DFT results

Formula & Symmetry & Theory & Remark & Result \\
\hline
LaCu2O4 & I41/a & SevenNet-l3i5 (machine-learned potential) & without LO-TO splitting & highest zone-center phonon 572 cm⁻¹ \\
As$_{3}$Hg$_{2}$Sr$_{2}$ & C2/m & GGA-PBEsol & - & formation energy -0.7 eV per atom \\